## Mo3Al2C (P4_132, No. 213), +0.8% [111] uniaxial strain
PBEsol results
cell volume per atom: 13.3 Å³ per atom

## LiZrCoPb (P4/nmm, No. 129)
PBEsol results
cell volume per atom: 16.5 Å³ per atom

## CsY2TlTe4 (P-6m2), +2.4% biaxial strain in the (0001) plane
PBEsol results
cell volume per atom: 36.2 Å³ per atom

## BaMgIn3 (I-4m2), -1.5% uniaxial strain along [100]
PBEsol results
cell volume per atom: 28.1 Å³ per atom

## Ti2Ag3 (Cmcm)
EAM (force field) results
cell volume per atom: 17.6 Å³ per atom

## Mn3Ni5 (R-3m, No. 166), pressure: 2.5 GPa
PBEsol results
cell volume per atom: 10.2 Å³ per atom

## NaLiScSbS4 (P2/m, No. 10)
PET-OMAD-S (machine-learned potential) results
cell volume per atom: 19.8 Å³ per atom

## CdN3 (P2_1/c, No. 14), pressure: 4 GPa
rev-vdW-DF2 results
cell volume per atom: 13.7 Å³ per atom

## full-Heusler ZrCo2Ga, +2% biaxial strain parallel to (001)
r2SCAN results
cell volume per atom: 14.0 Å³ per atom

## C16H12N8Te2 (P-1, No. 2)
r²SCAN+D3(BJ) results
cell volume per atom: 11.2 Å³ per atom

## Hf7Mo (P4/mmm, No. 123)
LDA results
cell volume per atom: 19.9 Å³ per atom

## LaGaSbBi (C2221)
r2SCAN results
cell volume per atom: 29.1 Å³ per atom

## AuAlSe2 (R-3m, No. 166)
r²SCAN+SOC results
cell volume per atom: 22.9 Å³ per atom

## ScSeCl7 (P1, No. 1)
rev-vdW-DF2 results
cell volume per atom: 27.8 Å³ per atom

## Mg2CdZnTe4 (Cm, No. 8)
r2SCAN results
cell volume per atom: 32.8 Å³ per atom

## NaSrRhF6 (P312, No. 149), +2.4% biaxial strain parallel to (0001)
PBEsol results
cell volume per atom: 15.2 Å³ per atom